DFT results

| compound | case | functional | remark | ΔE_rxn [eV] |
|---|---|---|---|---|
| an As dangling bond (backed by one Al, one Ga and one In) near the interface of Al2O3 on As-terminated In0.5Ga0.5As(001) | 1.1 Å into the In0.5Ga0.5As from interface 1, the upper As-terminated (001) face of In0.5Ga0.5As against Al2O3, total charge 0, reaction: among the atoms of As• + HF, a step that breaks F-H and forms As-H | hybrid DFT (HSE06) | one path at one site in one model; not checked against measurements | -0.68 |
| regular Zn–O bond near the interface between amorphous InGaZnO4 and amorphous HfO2 on top of it | 0.4 Å into the amorphous HfO2 from interface 1, total charge 0, reaction: among the atoms of Zn-O + HF, a step that breaks Ga-O, Ga-O, Zn-O, Zn-O, O-H, Hf-O and Hf-O and forms Zn-O, O-H and Hf-O | RPBE | one path at one site in one model; not checked against measurements | 0.02 |